Simulation summary

Calculations on the aqueous conversion of [Cu(C2H7NO)(H2O)4]²⁺ (octahedral, doublet, ligand bound by 1 alcohol OH and 1 amine N, protonated at coordinated alcohol O) to [Cu(C2H7NO)(H2O)5]²⁺ (octahedral, doublet, ligand bound by 1 amine N, protonated at alcohol O) (balanced by liquid water; ligand, in any protonation state: ethanolamine) with ωB97M-V/SMD//B3LYP-D4 with 12 explicit outer waters and a learned potential's vibrations (remark: not checked against measurements; unsure by about 10 kJ/mol) yield a standard Gibbs energy change at 25 °C of 18.0 kJ/mol.
With RPBE, we obtain for the Al atom adsorbed on Al-terminated D022-Al3Ta(001) (unreconstructed surface, lowest-energy termination) (remark: the same calculation in r2SCAN missed its lab check on pure metals' adatoms; this ideal face wouldn't be stable in equilibrium) a migration barrier of 0.78 eV and a migration barrier counted from the lowest metastable state on its path of 0.67 eV.
With r²SCAN on r²SCAN+rVV10 geometries, we obtain for a C atom (in C4H12NSi; bonded to 3 H and C; one of 2 alike) of reacted SiH2(NEt2)2 (split into C4H12NSi (on O) and C4H10N (on Si)) on dried amorphous SiO2 surface with strained, exposed Si and a free OH density of 1.4 nm⁻² (θ = 0.69 nm⁻²) (remark: one small patch, and a learned potential made the glass; the surface is metastable, as it has a lower form; other products may be lower) a Bader charge of C (ground state) of 0.00 e, a Bader charge of C (with the core hole, counting its charge) of -1.12 e, an adsorbate's gain of Bader electrons with the core hole (which overstates the charge transfer) of 0.07 and a range of the initial-state C 1s shifts over the like atoms (highest less lowest) of 0.07 eV.
With transition-state theory on r²SCAN+rVV10, we obtain for the reaction Hf(NMe2)4 → C8H23HfN4* + H* (by C-H scission; Hf(NMe2)4 = tetrakis(dimethylamido)hafnium) at a full inhibitor layer of benzotriazole (bound by benzotriazole → C6H4N3* + ½ H2; 4.7 per nm²) on Cu (111), bare (surface cell area 1.48 nm², p = 10 Pa) (remark: not checked against measurements; a surface atom is drawn up, over an unknown barrier; from a constrained structure, not a true saddle; with estimated vibrations) a log10 of the prefactor of the reaction from the adsorbed state in s⁻¹ (250 °C) of 9.9 and a log10 of the rate constant of the reaction from the adsorbed state in s⁻¹ (250 °C) of -27.6.
With HSE06 on r²SCAN geometries, we obtain for an In atom (bonded to 6 O at 2.08 to 2.55 Å) in a-InGaZnO4 at a low density of 5.53 g/cm³ (pristine, quenched model 1) (remark: such values missed their lab check, which had only other elements; a learned potential made the glass) a quadrupole coupling C_Q of ¹¹⁵In of -235 MHz.
Calculations on SiH3(NiPr2) on clean TiN(100) (undissociated, 0.86 molecules/nm²) with r²SCAN+rVV10 yield a deformation energy of the surface of 0.35 eV, a deformation energy of the adsorbate of 2.41 eV, an interaction energy of the deformed adsorbate and surface of -4.44 eV and a nonlocal dispersion term of the adsorption energy of -0.71 eV.
Calculations on the enol of pentane-2,4-dione adsorbed on the clean (110) face of RuAl (undissociated, 1.00 molecules/nm²) with vdW-DF2 yield a shortest bond from adsorbate C to surface Ru of 2.16 Å.
Calculations on the gas-phase ion-pair formation e⁻ + CFClI2 → CFClI⁺ + I⁻ + e⁻ with B2GP-PLYP-D3(BJ)//ωB97X-D3(BJ) (remark: not checked against measurements) yield a thermochemical threshold energy at 0 K of 6.76 eV.
With r2SCAN meta-GGA, we obtain for the intrinsic Frank partial in ZnSe (F-43m, #216) ((111) stacking fault bounded by 1/3⟨111⟩ partials running along ⟨110⟩, minimum-energy core found, arrayed dipoles with a core-to-core spacing of 17 Å) (remark: not checked against measurements) a shortest Zn-Se bond (at the Se core) of 2.34 Å, a longest Zn-Se bond (at the Se core) of 2.63 Å and a Se-Se bond length (at the Se core) of 2.44 Å.
With r²SCAN-D4//ωB97X-D3(BJ), we obtain for gaseous AlMe3 (name: trimethylaluminium (TMA)) (remark: not checked against measurements; the ion is at best metastable) an adiabatic electron affinity of 0.06 eV and an anion vertical detachment energy of 0.73 eV.
With HISS, we obtain for an O vacancy near where Al2O3 meets the cation-terminated (001) face of In0.5Ga0.5As (4.5 Å into the amorphous Al2O3 from interface 2, the lower cation-terminated (001) face of In0.5Ga0.5As against Al2O3, at a site bonded to 3 Al) (remark: one site in one model; a lower structure may be missing; the same calculation in HSE06 missed its lab check) an effective correlation energy U (charge +1) of 0.06 eV.
With optB88-vdW//r²SCAN+rVV10, we obtain for the reaction [C2H3O2]* + MoO2Cl2 → Cl* + [C2H3O2]MoO2Cl at a full inhibitor layer of acetic acid (bound by AcOH + NH2* → C2H3O2* + NH3; 4.3 per nm²), less one molecule per cell, on amorphous Si3N4 surface with 4.3 NH2 nm⁻² and 4.3 NH nm⁻² (supercell area of 1.16 nm²) (remark: not checked against measurements; its edge-sharing tetrahedra may be unusually reactive; one patch of a glass that a learned potential made; the slab has a lower form) a reaction energy (from the separated reactants to the adsorbed products) of -0.11 eV and a reaction energy (from the separated reactants to the separated products) of 0.29 eV.
With rev-vdW-DF2, we obtain for the reaction CH2CC* → CHCC* + H* on Si-terminated NiSi2(111) (remark: not checked against measurements) a reaction energy (each species adsorbed separately) of 0.48 eV.
Calculations on an In atom (bonded to 5 O; 3.21 Å from the defect) at interstitial H (charge +1; as a hydroxyl; nearest metals In at 2.6 Å, In at 2.7 Å, In at 2.8 Å, Ga at 3.0 Å and In at 3.2 Å) in amorphous phase of In-Ga-Zn-O with 10:1:1 cation stoichiometry with HSE06 on r²SCAN geometries (remark: such values missed their lab check, which had only other elements; a learned potential made the glass) yield a quadrupole coupling C_Q of ¹¹⁵In of -147 MHz.
With r2SCAN meta-GGA, we obtain for a free-standing 0.87 nm diameter [110] nanowire of CoSi2 (Fm-3m) (18 atoms per repeat, as Co6Si12, 300 K, current along the wire) (remark: not checked against measurements) a ballistic conductance of 5.05 G₀, a ballistic conductance per cross-sectional area of 0.653 ×10¹⁵ S/m², a ratio to the bulk's ballistic conductance per area of 0.818 and a ratio to the bulk's conductivity (at the same constant relaxation time) of 0.520.
Calculations on Pb-substituted rutile TiO2 with interstitial hydrogen (8-f.u. supercell, 1 Pb_Ti, 2 H_i) (lowest in energy of the arrangements tried, relaxed to σ_ij = 0, Cm space group, indexed on the ideal rutile cell with a ≤ b) with DFT-LDA (remark: the same calculation in PBEsol on the r2SCAN+rVV10 structure missed its lab check) yield an optical permittivity along a of 6.56, an optical permittivity along b of 7.08 and an optical permittivity along c of 7.35.
Calculations on an O atom (bonded to 1 In, 1 Ga and 2 Zn; 3.18 Å from the defect) at interstitial H (charge -1; as H on metal; nearest metals Zn at 1.7 Å, Zn at 1.7 Å, Zn at 1.8 Å, In at 2.9 Å and Zn at 3.3 Å) in amorphous phase of In-Ga-Zn-O with 5:1:6 cation stoichiometry with LAK on r²SCAN geometries (remark: such values missed their lab check; a learned potential made the glass; usually not the lowest form at this charge; includes a lasting rearrangement of the glass) yield a quadrupole coupling C_Q of ¹⁷O of -1.82 MHz.
With r2SCAN meta-GGA, we obtain for HfO2:(In,Ta) in the polar Pca2₁ phase, on 3.12% and 3.12% of cation sites respectively (unstressed, one Hf30InTaO64 special quasi-random structure, single-domain, long axis labelled 1, positive 3 along the polarization relative to the fluorite parent phase) (remark: not checked against measurements) a piezoelectric constant e33 of -1.30 C/m², a piezoelectric constant e31 of -2.00 C/m², a piezoelectric constant e32 of -1.47 C/m², a piezoelectric constant e15 of -0.31 C/m² and a piezoelectric constant e24 of 0.62 C/m².
With a mean-field microkinetic model on r²SCAN+rVV10//rev-vdW-DF2 (worse than guessing on published processes), we obtain for thermal ALD of PtSi on Si-terminated PtSi(011) (b < a < c setting) using Pt(acac)2 followed by SiH3CH3 (doses: 10 Pa for 2 s then 100 Pa for 10 s, with 5 s purges, acac: acetylacetonate) (remark: this model missed its lab check; the model has no sink for the precursor's carbon, so any that stays limits growth; saturation is unsure, as dense layers rebuild the surface; no growth of PtSi, with solid SiO2 favoured; that may be false, as this functional puts deposition too far uphill) a net Pt growth per cycle (100 °C) of 0.00 atoms/nm², a net Si growth per cycle (100 °C) of 0.00 atoms/nm², a net Pt growth per cycle (200 °C) of 0.00 atoms/nm², a net Si growth per cycle (200 °C) of 0.00 atoms/nm², a net Pt growth per cycle (300 °C) of 0.00 atoms/nm² and a net Si growth per cycle (300 °C) of 0.00 atoms/nm².
Calculations on gaseous ReH2 (name: rhenium dihydride) with ωB97M-V//ωB97X-D3(BJ) yield a Re 5d share of the extra electron's orbital in the relaxed anion of 49 %, a Re 6s share of the extra electron's orbital in the relaxed anion of 48 % and a root-mean-square radius of the extra electron's orbital in the relaxed anion of 1.9 Å.
With r2SCAN meta-GGA, we obtain for polar orthorhombic (Pca2_1) ZrO2, La on 3.12% of cation sites, Al on 3.12% of cation sites, compensating O vacancies on 1.56% of O sites (unstressed, one Zr30LaAlO63 special quasi-random structure, single-domain, long axis labelled 1, positive 3 along the polarization relative to the fluorite parent phase) (remark: not checked against measurements) a piezoelectric constant d33 of -2.4 pm/V, a piezoelectric constant d31 of -2.8 pm/V, a piezoelectric constant d32 of -4.0 pm/V, a piezoelectric constant d15 of -3.2 pm/V, a piezoelectric constant d24 of 7.3 pm/V and a piezoelectric constant d33,f of a clamped film (along c) of -4.49 pm/V.
Calculations on an O atom (bonded to 2 In and 1 Ga; 2.52 Å from the defect) at interstitial H (charge -1; as H on metal; nearest metals In at 1.7 Å, In at 2.1 Å, Zn at 2.9 Å, Ga at 3.0 Å and In at 3.1 Å) in amorphous phase of In-Ga-Zn-O with 4:2:3 cation stoichiometry with r2SCAN meta-GGA (remark: not checked against measurements; a learned potential made the glass; usually not the lowest form at this charge; without the cell's charged background, about 0.2 eV higher per unit of positive charge; with the core hole its sign may differ) yield an initial-state O 1s binding-energy shift (relative to its element's mean in the defect-free film) of -0.71 eV and an initial-state O 1s binding-energy shift (relative to the same atom without the defect) of -0.09 eV.
With RPBE, we obtain for one nitrogen atom captured by a single vacancy in Co (P63/mmc, #194) (ferromagnetic phase, 5 Co in the first coordination shell of N) (remark: not checked against measurements) a binding energy of interstitial N to the vacancy (positive if they attract, without zero-point energy) of 0.48 eV and a binding energy of interstitial N to the vacancy (positive if they attract, with zero-point energy) of 0.48 eV.
With HSE06-D3(BJ)//r²SCAN+rVV10, we obtain for the reaction O-H* + MoO2Cl2 → O-MoO2Cl* + HCl at a full inhibitor layer of bis(dimethylamino)dimethylsilane (bound by SiMe2(NMe2)2 + H* → SiC4H12N* + C2H7N; 2.0 per nm²), less one molecule per cell, on amorphous TiO2 with 4.1 OH per nm² (1.46 nm² cell) (remark: not checked against measurements; one patch of a glass that a learned potential made) a transition-state energy (relative to the separated reactants) of -0.33 eV, an activation barrier (from the adsorbed state) of 0.87 eV, a shift of the transition-state energy by the inhibitor (inhibited less uninhibited surface, each at its best site) of 0.73 eV, a reaction energy (from the separated reactants to the adsorbed products) of -0.99 eV and a reaction energy (from the separated reactants to the separated products) of -0.57 eV.
With r²SCAN-D4/SMD//B3LYP-D4 with no outer waters, we obtain for the aqueous-phase conversion of [Bi(H2O)8]³⁺ to [Bi(C5H7O2)(H2O)6]²⁺ by uptake of C5H7O2⁻ and loss of 2 H2O (ligand, in any protonation state: acetylacetonate) (remark: the same calculation in ωB97M-V/SMD missed its lab check; the method's mean absolute error on like measurements is 8.8 log units) a log10 of the binding constant at 25 °C of 17.9.
Calculations on an H atom (neighbours Zn at 1.91 Å (which has 4 O), In at 1.93 Å (5 O), In at 2.08 Å (6 O); nearest O at 2.45 and 2.46 Å) at interstitial H (charge -1; as H on metal; nearest metals Zn at 1.9 Å, In at 1.9 Å, In at 2.1 Å, In at 3.2 Å and In at 3.3 Å) in amorphous phase of In-Ga-Zn-O with 2:2:1 cation stoichiometry with HSE06 on r²SCAN geometries (remark: such values missed their lab check, which had only other elements; a learned potential made the glass; usually not the lowest form at this charge) yield a quadrupole coupling C_Q of ²H of -0.034 MHz and a field-gradient asymmetry η of 0.84.
Calculations on gaseous BuPO3H2 (name: butylphosphonic acid) with r²SCAN-D4//ωB97X-D3(BJ) (remark: this method's mean absolute error is over its lab check's limit) yield a vertical ionization energy of 10.00 eV.
With rev-vdW-DF2, we obtain for CHCHCHCHCCH adsorbed on Al-terminated θ-CuAl2(001) a shortest bond from adsorbate C to surface Al of 1.94 Å and a longest C-C bond length within the adsorbate of 1.53 Å.
Calculations on the gas-phase reaction InEt2(hmds) → InHEt(hmds) + C2H4 (hmds: bis(trimethylsilyl)amido) with PBE0-D3(BJ) (remark: not checked against measurements) yield a reaction enthalpy at 298 K of 121.0 kJ/mol and a reaction entropy at 298 K and 1 bar of 161 J/(mol K).
Calculations on the point defect Sc_Si in c-Si (spin-polarized, total moment 1 μB at charge state 0 and 0 μB at charge state -1) with HISS (remark: such values missed their lab check) yield an emission width at 0 K (electron capture at charge 0) of 0.11 eV and an emission width at 0 K (hole capture at charge -1) of 0.14 eV.
Calculations on a 180°-twisted PtSe2 bilayer with AbC CbA stacking (layers pressed together at 8 GPa, registry given from bottom to top, anions as capital letters) with rev-vdW-DF2 (remark: not checked against measurements; sensitive to the choice of valence shells) yield an energy (enthalpy) relative to AbC AcB stacking of 625.62 meV per unit cell and an interlayer spacing between the facing atomic planes of 3.108 Å.
Calculations on MoSe2 (4 layers, AbA/BaB/AcA/CaC polytype) (registry given bottom first, anions in caps) with DFT-LDA (remark: not checked against measurements) yield a mean electrostatic potential at layer 2's atoms minus layer 1's (from the bottom) of 12.6 mV, a mean electrostatic potential at layer 3's atoms minus layer 2's (from the bottom) of -65.1 mV and a mean electrostatic potential at layer 4's atoms minus layer 3's (from the bottom) of -16.0 mV.